First-principles data

formula  space group  system  theory  calculated band gap [eV]
LaInGa  P63/mmc  -  hybrid DFT (HSE06)  0.00
SrCaZr2O6  P4/mmm  -  GW (G0W0 from r2SCAN)  5.23
RhAgIr6  P4/mmm  -  hybrid DFT (HSE06)  0.00
Sr4MgO5  I4/m  -  B1WC  4.89
RhCuAl2  P4/mmm  -  hybrid DFT (HSE06)  0.00
BeCaO2  I-42d  +1.5% equibiaxial strain in (001), other strain components zero  DFT (PBEsol)  4.71
MgHgCdS3  P3m1  on the lattice of MgHgZnS3  HSE06@PBE  1.88
LaFeSi  P4/nmm  +3% (100) biaxial strain  DFT (PBEsol)  0.00
Al6GaP4As3  R3m  +1.6% (0001) biaxial strain  hybrid DFT (HSE06)  1.91
AgGaSe2O8  C2/m  +1.2% uniaxial deformation along [001]  hybrid DFT (HSE06)  3.30
Sn4Si3Ge  P3m1  +1.5% equibiaxial strain in (0001), other strain components zero  hybrid DFT (HSE06)  0.59
Cs2NaTa3O9  P-3m1  -  hybrid DFT (HSE06)  3.29